Simulation summary

With DFT (PBE), we obtain for B substituting for C (site 1 of 5) in Ti2Si3C5 (space group Cm) (1 in 15) a net spin moment of the cell of 1 μB and a largest spin moment on one atom of 0.339 μB. With PBEsol+D3, we obtain for N replacing O (next to 4 Al) in Al$_{4}$SiO$_{8}$ (space group C2/m, monoclinic) (6.25% N-doped) a net spin moment of the cell of 1 μB and a largest spin moment on one atom of 0.239 μB. With r2SCAN meta-GGA, we obtain for a neutral vacant Si site in α-cristobalite silicon(IV) oxide (space group P4$_{1}$2$_{1}$2, tetragonal) (24-atom supercell) a net spin moment of the cell of 4 μB and a largest spin moment on one atom of 0.814 μB. With DFT (PBEsol), we obtain for a neutral vacant Fe site in niobium iron boride (NbFeB) (space group P31m, trigonal) (27-atom supercell) (remark: doubtful) a net spin moment of the cell of 2.474 μB. Calculations on a neutral Al vacancy (next to 4 As) in Al4PAs2Sb (space group P3m1) (32-atom cell) with PBE+D3(BJ) (remark: doubtful: the moment doesn't fit the electron count, so bands are partly filled on this k-mesh) yield a net spin moment of the cell of 0.831 μB and a largest spin moment on one atom of 0.173 μB. With DFT (PBE), we obtain for N substituting for O in LiBiO3 (space group R-3c) (8.33% N) a net spin moment of the cell of 1 μB and a largest spin moment on one atom of 0.652 μB. Calculations on Cd replacing Ga (next to 1 Ga and 3 S) in Ga$_{2}$SeS (space group R3m, rhombohedral) (25% Cd-doped) with PBE+D3(BJ) (remark: doubtful) yield a net spin moment of the cell of 0.265 μB and a largest spin moment on one atom of 0.085 μB. With DFT (PBE), we obtain for O replacing Cl in Pb$_{2}$F$_{2}$ClBr (space group P4mm, tetragonal) (1-in-4 replacement) a net spin moment of the cell of 1 μB and a largest spin moment on one atom of 0.372 μB. Calculations on Ge replacing Al in In$_{2}$AlGaSSe$_{3}$ (space group P3m1, trigonal) (1-in-4 replacement) with RPBE+D3 (remark: doubtful: the moment doesn't fit the electron count, so bands are partly filled on this k-mesh) yield a net spin moment of the cell of 0.556 μB and a largest spin moment on one atom of 0.110 μB. Calculations on neutral antisite Zn on the As sublattice (next to 3 Cd and 1 Zn) in strontium cadmium zinc arsenide (SrCdZnAs$_{2}$) (space group P3m1, trigonal) (45-atom supercell) with DFT (PBEsol) (remark: doubtful) yield a net spin moment of the cell of 0.500 μB and a largest spin moment on one atom of 0.040 μB. With DFT (PBE), we obtain for Zr replacing Lu in lutetium gallium oxide (LuGaO$_{3}$) (space group P3m1, trigonal) (with 25% zirconium and -3.6% equibiaxial strain parallel to (0001) in the ordered crystal's frame) (remark: doubtful) a net spin moment of the cell of 0.000 μB and a largest spin moment on one atom of 0.000 μB. With r2SCAN meta-GGA, we obtain for a neutral vacant Si site (site 1 of 3) in Si$_{6}$GeC$_{5}$ (space group P31m, trigonal) (36-atom supercell) (remark: doubtful: the moment doesn't fit the electron count, so bands are partly filled on this k-mesh) a net spin moment of the cell of 0.532 μB and a largest spin moment on one atom of 0.109 μB. With DFT (PBEsol), we obtain for B substituting for C in Na2PdC2 (space group P-3m1) (under -2% of biaxial strain in the (0001) plane (on the ordered crystal's own axes), 1 in 12) a net spin moment of the cell of 0.999 μB and a largest spin moment on one atom of 0.243 μB. With HSE06 hybrid DFT, we obtain for a neutral vacant Ni site in nickel(II) aluminate (space group Fddd, orthorhombic) (28-atom supercell) a net spin moment of the cell of 8 μB and a largest spin moment on one atom of 2.019 μB. Calculations on neutral antisite Zn on the P sublattice in ZnPS$_{3}$ (space group C2/m, monoclinic) (30-atom supercell) with PBE+D3(BJ) yield a net spin moment of the cell of 0.986 μB and a largest spin moment on one atom of 0.112 μB. With WC, we obtain for In replacing Cd in cadmium zinc sulfide (CdZn$_{3}$S$_{4}$) (space group P3m1, trigonal) (1-in-4 replacement) (remark: doubtful: the moment doesn't fit the electron count, so bands are partly filled on this k-mesh) a net spin moment of the cell of 0.563 μB and a largest spin moment on one atom of 0.181 μB. Calculations on Bi replacing Sn in magnesium tin selenide (Mg$_{2}$SnSe$_{3}$) (space group Immm, orthorhombic) (1-in-5 replacement) with SCAN (remark: doubtful) yield a net spin moment of the cell of 0.325 μB and a largest spin moment on one atom of 0.124 μB. With WC, we obtain for C replacing N (site 2 of 2) in orthorhombic magnesium germanium nitride (space group Pna2$_{1}$, orthorhombic) (12.5% C-doped) a net spin moment of the cell of 1 μB and a largest spin moment on one atom of 0.396 μB. Calculations on Ni replacing Cr in copper chromium disulfide (space group R3m, rhombohedral) (1-in-7 replacement) with DFT-LDA (remark: doubtful: the moment doesn't fit the electron count, so bands are partly filled on this k-mesh) yield a net spin moment of the cell of 18.39 μB and a largest spin moment on one atom of 2.753 μB. Calculations on a neutral Ge vacancy (site 2 of 2) in SnGe2SiO8 (space group Pmmm) (36-atom cell) with DFT (PBE) (remark: doubtful: the moment doesn't fit the electron count, so bands are partly filled on this k-mesh) yield a net spin moment of the cell of 3.31 μB and a largest spin moment on one atom of 0.515 μB. With B3LYP, we obtain for N replacing O (site 5 of 5) in lead hafnium tin oxide (Pb$_{2}$HfSnO$_{6}$) (space group Amm2, orthorhombic) (16.7% N-doped) a net spin moment of the cell of 1 μB and a largest spin moment on one atom of 0.572 μB. Calculations on a neutral As interstitial in zinc-blende GaAs (space group F-43m) (32-atom cell) with PW91 (remark: doubtful: the moment doesn't fit the electron count, so bands are partly filled on this k-mesh) yield a net spin moment of the cell of 0.785 μB and a largest spin moment on one atom of 0.111 μB. With LDA+U, we obtain for Fe replacing Zn (site 2 of 5) in cadmium zinc oxide (CdZn$_{5}$O$_{6}$) (space group P3m1, trigonal) (1-in-20 replacement) (remark: doubtful: the moment doesn't fit the electron count, so bands are partly filled on this k-mesh) a net spin moment of the cell of 4.875 μB and a largest spin moment on one atom of 4.084 μB. With HSE06 hybrid DFT, we obtain for a neutral Mo vacancy (next to 6 Se) in a sheet of Mo4Se7S (36-atom cell) (remark: doubtful) a net spin moment of the cell of 2 μB.